Calculated properties

O vacancy near the interface of amorphous HfO2 on single-layer WSe2, 1.5 Å into the amorphous HfO2 from interface 2, total charge +1, reaction: H in the O vacancy → the vacancy + H on a nearby anion by HSE06+D3(BJ) (remark: one path at one site in one model; may include a change elsewhere in the stack; not checked against measurements) -> E_a (forward) 2.27 eV, reverse energy barrier 0.62 eV, energy difference between final and initial states, E_f − E_i 1.65 eV
HNMe2 adsorbed on zinc-blende ZnS(110), with one H2S for each top Zn, a third of them split into SH and H, intact molecule, surface coverage 0.82 nm^-2 by r2SCAN+rVV10 (remark: the surface is metastable, as it has a lower form; at best metastable, as a reacted form is lower in r2SCAN+rVV10) -> net QTAIM charge of the adsorbate 0.00 e, vacuum level shift ΔE_vac due to adsorption -0.11 eV
In-Zn-O in the amorphous phase (In:Zn at. ratio 1:2), In atom (bonded to 5 O; 3.35 Å from the defect) at an O vacancy holding one H (charge -1; as H on metal; the missing O was bonded to 5 Zn; nearest metals Zn at 1.8 Å, Zn at 1.9 Å, Zn at 2.1 Å, Zn at 2.2 Å and Zn at 2.3 Å) by HSE06 on r2SCAN geometries (remark: such values missed their lab check, which had only other elements; a learned potential made the glass; it may ionize in a larger cell; metals trap two of the electrons, and in HSE06 such forms are almost never as stable as charge +1) -> ¹¹⁵In nuclear quadrupole coupling constant (C_Q) -169 MHz
Mo in Im-3m, randomly placed Ta atoms on Mo sites, 6.0 per 100 lattice sites by GGA-PBEsol -> smallest nearest-neighbour separation between tantalum atoms 2.76 angstrom, smallest separation between any tantalum atom and its nearest molybdenum neighbour 2.68 angstrom, smallest nearest-neighbour separation between molybdenum atoms 2.66 angstrom
bare (111)-oriented nickel surface, ordered monolayer of the carboxylic acid C7H5F9O2 (R-COOH → RCOO* + ½ H2, R = 1H,1H,2H,2H-perfluorohexyl) by rev-vdW-DF2 (remark: this kind of calculation missed its lab check) -> grafting density σ with minimum energy per molecule (σ = 2.4, 2.75 or 3.21) 2.40 molecules/nm²
saturated AlN(10-10) with one Al–NH2 bond per topmost Al and one N–H bond per topmost N, band of the Al-N stretch of NH2 bonded to Al (mixed with the motion of the slab's own bonds; the lower in wavenumber of 2 such; 5 modes per cell) at the reacting site before the step N-H* + MoO2Cl2 → N-MoO2Cl* + HCl, 0.9 nm² per periodic cell by r2SCAN+rVV10 -> mean internuclear distance r of the bonds taking part in the stretch 1.829 angstrom, interatomic force constant along the bond axis, from the Cartesian Hessian 15.4 eV/Å²
TiAl in P4/mmm, chlorine diffusing interstitially by r2SCAN+rVV10 on rescaled r2SCAN geometries (remark: not checked against measurements; run without spin, though r2SCAN would give the crystal moments) -> 3D migration energy barrier E_m without zero-point correction 1.72 eV, energy barrier to diffusion in 3D with zero-point vibrational energy from r2SCAN 1.69 eV
In-Ga-O in the amorphous phase (In:Ga at. ratio 1:1), H atom (neighbours Ga at 1.67 Å (which has 3 O), In at 1.84 Å (4 O); nearest O at 2.38 and 2.45 Å) at interstitial H (charge -1; as H on metal; nearest metals Ga at 1.7 Å, In at 1.8 Å, Ga at 2.7 Å, In at 3.1 Å and Ga at 3.3 Å) by r2SCAN meta-GGA (remark: such values missed their lab check, which had only other elements; a learned potential made the glass; usually not the lowest form at this charge; includes a lasting rearrangement of the glass) -> nuclear quadrupole coupling constant C_Q of ²H 0.089 MHz, asymmetry parameter η of the electric field gradient tensor 0.18
ferroelectric Pca2_1 Hf0.5Zr0.5O2(001) film sandwiched between Cu(110) electrodes under short-circuit conditions, ferroelectric: ordered alloy, 8 cation layers, single domain, electrodes: FCC Cu strained to the ferroelectric, interfaces: abrupt, polarization reference: cubic fluorite by RPBE on r2SCAN+rVV10 geometries (remark: the same calculation in HSE06 missed its lab check) -> electron barrier height for polarization directed toward the interface 2.04 eV
In-Zn-O in the amorphous phase (In:Zn at. ratio 5:1), O atom (neighbours Zn at 2.05 Å (which has 5 O), In at 2.14 Å (5 O), In at 2.17 Å (6 O), In at 2.17 Å (5 O); 3.39 Å from the defect) at an O vacancy (charge +2; the missing O was bonded to 3 In and 1 Zn; nearest metals Zn at 1.3 Å, In at 2.3 Å, In at 2.4 Å, In at 2.9 Å and Zn at 3.2 Å), spectral broadening 1 eV, measured ZnO peak used as the energy calibration standard by r2SCAN with a full core hole (remark: such values missed their lab check; a learned potential made the glass; includes a lasting rearrangement of the glass) -> O K-edge XANES onset energy at σ = 0.25 Mb 531.56 eV, centroid energy of the O K-edge absorption spectrum between 528 and 548 eV 538.23 eV, E_peak (O K-edge XAS, peak 1 of 3) 533.3 eV, energy of the 2nd of 3 peaks in the O K-edge XANES 535.6 eV, energy of the 3rd of 3 absorption maxima at the oxygen K edge 540.3 eV
F on O's site in amorphous In2O3 by HISS (remark: a learned potential made the glass; not checked against measurements; the sites that gave a value needn't be typical; some of the neutral vacancies are shallow in r2SCAN, and may ionise in a larger cell) -> standard deviation over sites of the Fermi level, counted upwards from the conduction band minimum, at which the ion takes two electrons and parts into a neutral O vacancy and a distant ion (charge +1) 0.27 eV
TiN in Fm-3m, in shear on (111) along [1-10], other stresses relaxed by r2SCAN meta-GGA (remark: past the first instability in r2SCAN) -> relative volume change at 21% shear strain 3.6 %, relative volume change at 24.5% shear strain 5.0 %, relative volume change at 28% shear strain 6.5 %
α-quartz SiO2 in P3_221, silicon-site bismuth, charge 0, spin 1/2, about C1 symmetry, nucleus: Si with 4 O at 1.59 to 1.63 Å, 1.62 Å from the atom with the most spin by HSE06 hybrid DFT -> atomic spin population (Voronoi partitioning) 0.001 electrons, PAW-sphere s spin population of the atom -0.001 electrons, atomic p spin population ρ_p (PAW sphere) -0.001 electrons, d-orbital spin population in the atom's PAW sphere 0.002 electrons
diffusion of the Cu vacancy in bulk θ-CuAl2 by GGA-PBEsol (remark: the same calculation in r2SCAN missed its lab check) -> energy barrier for migration 0.78 eV
H2 on Al/Ni-terminated NiAl(110) with 7.5 preadsorbed I atoms/nm², slab cell with a surface area of 0.94 nm² by rev-vdW-DF2 -> H–H bond length in the adsorbate 0.75 angstrom
bare Ag(111) facet, reaction ZnEt2 → ZnEt* + Et* (dissociative adsorption), in-plane supercell area 1.15 nm² by RPBE//r2SCAN+rVV10 (remark: not checked against measurements) -> ΔE_ads before reaction (negative if bound) 0.54 eV, reaction energy ΔE, separated reactants → product 0.68 eV
diamond-cubic Ge in Fd-3m, substitutional carbon adjacent to substitutional arsenic, at the measured lattice, charge -1, C3v symmetry, local vibrational mode: the only one, 2-fold degenerate by r2SCAN meta-GGA (remark: the cell may be too small; may depend on the cell's size and k-points) -> mode kinetic energy fraction on the defect C 0.93, mode KE fraction on one Ge at 1.96 Å from defect C (max. of 3 values) 0.02, 2nd largest fractional contribution to the mode kinetic energy among the 3 Ge neighbours 1.96 Å away from the C of the defect 0.02, fraction of the mode's kinetic energy on a Ge atom 1.96 Å from the defect's C atom (3rd largest fraction among 3 such atoms) 0.02
gaseous SbMe2(NiPr2), name: (diisopropylamido)dimethylantimony by B2GP-PLYP-D3(BJ)//ωB97X-D3(BJ) (remark: not checked against measurements) -> ionisation energy (vertical) 7.34 eV
the aqueous conversion of [VO(C6H4O2)(OH)2(H2O)]⁻ (distorted octahedral, singlet, ligand bound by 2 phenolic O) to [VO2(C6H5O2)(OH)]⁻ (tetrahedral, singlet, ligand bound by 1 phenolic O, protonated at phenolic O), balanced by liquid water; ligand, in any protonation state: catecholate by LC-ωPBE-D3(BJ)/SMD//B3LYP-D4 with no outer waters (remark: not checked against measurements) -> standard Gibbs free energy change at 25 °C -27.5 kJ mol⁻¹
lone Ti atom adsorbed on Al(111) with both in-plane lattice constants expanded by 1.5% by r2SCAN+rVV10 -> energy change upon incorporation by exchange with a surface atom -1.881 eV
MgO in Fm-3m, Ga on Mg's site next to a vacancy of Mg, charge 0, spin 1/2, about Cs symmetry, nucleus: O with 6 Mg at 2.08 to 2.14 Å, 2.93 Å from the atom with the most spin by r2SCAN on HSE06 geometries (remark: HSE06, which gave the structure, may spread the hole too far; in a test radical the isotropic part was over 25% off the all-electron value) -> a_iso(¹⁷O) -4.79 MHz, A_dip(¹⁷O) (A∥ = A_iso + 2A_dip) -6.84 MHz
clean GaP(110) surface, reaction H2S(g) → SH* + H* (dissociative adsorption; SH goes to the Ga atom and H to the P atom) at two bonded surface atoms (bare Ga and bare P), A_cell = 1.25 nm² by r2SCAN+rVV10 (remark: not checked against measurements) -> pre-reaction adsorption energy (negative = energetically favorable) -0.96 eV, product energy relative to the isolated reactants -1.25 eV
In-Ga-O in the amorphous phase (In:Ga at. ratio 2:1), O atom (bonded to 2 In and 1 Ga; 3.26 Å from the defect) at an O vacancy holding one H (charge -1; as H on metal; the missing O was bonded to 1 In and 2 Ga; nearest metals In at 1.5 Å, Ga at 2.1 Å, Ga at 2.1 Å, In at 3.2 Å and Ga at 3.4 Å) by r2SCAN meta-GGA (remark: such values missed their lab check; a learned potential made the glass; the structure isn't a minimum in HSE06; it may ionize in a larger cell; metals trap two of the electrons, and in HSE06 such forms are almost never as stable as charge +1) -> oxygen-17 quadrupolar coupling C_Q 5.19 MHz, asymmetry parameter η of the electric field gradient tensor 0.05
gaseous SiF2(NHtBu), name: (tert-butylamido)difluorosilicon by G0W0@ωB97X-D3(BJ)//ωB97X-D3(BJ) (remark: not checked against measurements) -> binding energy of occupied level 19, counted from the highest, with levels of like energy grouped 17.0 eV, binding energy of occupied level 20, counted from the highest, with levels of like energy grouped 17.1 eV, binding energy of occupied level 21, counted from the highest, with levels of like energy grouped 17.3 eV, binding energy of occupied level 22, counted from the highest, with levels of like energy grouped 18.7 eV, binding energy of occupied level 23, counted from the highest, with levels of like energy grouped 19.4 eV, binding energy of occupied level 24, counted from the highest, with levels of like energy grouped 22.8 eV
WS2, S PKA, 2H stacking, PKA with 3 bonded W, 150-atom cell, 0 K, lattice from r2SCAN+rVV10, launched along [-1 0.24 0.76 0.03] (38° from a bonded neighbour), path 0.9 Å from the S atom 3.0 Å in front, one trajectory with 20.6 eV recoil energy by r2SCAN molecular dynamics -> recoil atom kinetic energy after 443.43 fs 0.62 eV
amorphous InGaZnO4, one Kr atom, at one cell's bottleneck, centred 1.64 Å from the nearest atom of the undisturbed glass, closest contact Kr to Zn 2.60 Å by PBE0-D3(BJ) on r2SCAN+rVV10 geometries (remark: not checked against measurements; a learned potential made the glass; bonds of the glass change; the gas only turns or shifts at the saddle; one of the path's saddles is unconfirmed, so the barrier may be too low; a lower path may be missing) -> permeation activation energy E_P (maximum along the most favorable pathway through the glass, measured from the free gas) 4.87 eV, migration energy E_m (deepest site to the peak of the lowest-barrier path across the glass) 3.79 eV
reaction Ti(CH3CH(CH3)O)2* → Ti(CH3CH(CH3)O)(CH3C(CH3)O)* + H* on Si/Ti-terminated Ti5Si3(0001) by harmonic transition-state theory on RPBE//rev-vdW-DF2 (remark: the program warned about an electronic state) -> log10 of the forward rate constant in s⁻¹ at 200 °C 7.5, log10 of the forward rate constant in s⁻¹ at 300 °C 8.4, log10 of the forward rate constant in s⁻¹ at 400 °C 9.1, log₁₀(k_−1/s⁻¹), reverse step, per site with θ = 1 for each reacting adsorbate, T = 300 °C 3.0
C on O's site with added H near the interface of amorphous Al2O3 on amorphous InGa3Zn2O8, 1.0 Å into the amorphous InGa3Zn2O8 from interface 1 by HSE06 hybrid DFT (remark: one site in one model; includes a wider rearrangement of the stack; an unsure charge correction; the passivant doesn't stay bonded at the defect; its depth differs with its charge; not checked against measurements) -> binding energy of H relative to a free H atom (positive if bound), charge state +6 before and after binding 1.09 eV, hydrogen binding energy (positive when bound, relative to the free atom) for E_F at the top of the valence band of amorphous InGa3Zn2O8 5.70 eV, hydrogen binding energy (positive when bound, relative to the free atom) for a midgap Fermi level in amorphous InGa3Zn2O8 4.27 eV, binding energy of H relative to a free H atom (positive if bound), Fermi level at the CBM of amorphous InGa3Zn2O8 2.84 eV
amorphous Ga2O3, O atom (bonded to 3 Ga; 4.00 Å from the defect) at an O vacancy (charge +2; the missing O was bonded to 3 Ga; nearest metals Ga at 1.7 Å, Ga at 2.1 Å, Ga at 2.8 Å, Ga at 3.1 Å and Ga at 3.6 Å) by r2SCAN meta-GGA (remark: such values missed their lab check; a learned potential made the glass; includes a lasting rearrangement of the glass) -> oxygen-17 quadrupolar coupling C_Q 5.76 MHz, asymmetry parameter η of the electric field gradient tensor 0.42
La-doped tetragonal (P42/nmc) HfO2 with La on 12.5% of cation sites and compensating vacancies on 3.12% of O sites, epitaxially strained to the (001) plane of the polar phase at +2% biaxial strain, in its own lowest-energy orientation, single Hf28La4O62 SQS by HSE06 on r2SCAN+rVV10 geometries (remark: not checked against measurements; the polar phase is strongly distorted; the tetragonal cell is distorted, and is tetragonal only on average) -> highest occupied level relative to that of the polar Pca2_1 film, aligned at the anions -0.01 eV, conduction band minimum relative to that of the polar Pca21 film (aligned at the anions) 0.30 eV
zinc-blende AlAs in F-43m, Te on As's site, in its lowest form at each charge by HSE06 hybrid DFT (remark: not checked against measurements) -> relaxation volume in charge state +1 with the Fermi level at the valence band maximum 11.2 Å^3, relaxation volume at charge +1, Fermi level at the bottom of the conduction band 7.8 Å^3, slope of defect formation energy vs. (001) biaxial tensile strain, charge state +1, Fermi level at VBM -56 meV/%, dE^f/dε under [110] uniaxial tension, charge state +1, E_F = E_V -27 meV/%
gaseous ReS, name: rhenium monosulfide by G0W0@ωB97X-D3(BJ)//ωB97X-D3(BJ) (remark: not checked against measurements; a ground state's spin is unsure) -> binding energy of occupied level 7, counted from the highest, with levels of like energy grouped 11.5 eV, binding energy of occupied level 8, counted from the highest, with levels of like energy grouped 19.7 eV, binding energy of occupied level 9, counted from the highest, with levels of like energy grouped 20.3 eV